Simulation summary

We ran PBE on a (001)-oriented slab of Au (ca. 10 Å thick) and found that its a is 2.937 Å, its mean nearest-neighbor separation is 2.937 Å and its geometric thickness (center to center of the outermost atoms) is 8.368 Å.

When a (110)-oriented slab of NaBi (parent-cubic {100} orientation, with a thickness of about 7 Å) is calculated with PBE, the a is 4.871 Å, the cell parameter along the b axis is 4.885 Å, the mean nearest-neighbor separation is 3.412 Å and the geometric thickness (center to center of the outermost atoms) is 5.484 Å.

When the In_Ag defect in AgCuAl3 (No. 156) (1 in every 6 substituted) is calculated with r2SCAN, the a is 4.221 Å, the length of lattice vector c is 5.354 Å, the average of the 11 shortest interatomic distances from the doping site is 2.890 Å and the volumetric strain based on volume per atom is 2.903 %.

We ran PBEsol on InSn (No. 119) and found that its a is 5.803 Å, its length of lattice vector c is 3.145 Å, its ρ is 7.322 g/cm³, its mean nearest-neighbor separation is 3.006 Å and its mean bond length at the Sn site for 6-fold coordination is 3.053 Å.